Calculated properties

Q: What does r2SCAN meta-GGA give for Ag1 Bi2 Ca1 [P4/nmm]?
A: The DOS near EF (about ±0.2 eV) is 0.480 states/eV per atom, the shear modulus (VRH average) is 15.47 GPa, the Young's modulus (Voigt–Reuss–Hill average) is 41.64 GPa, the single-crystal elastic constant C11 is 75.81 GPa, the single-crystal elastic constant C12 is 44.31 GPa and the single-crystal elastic constant C13 is 30.87 GPa.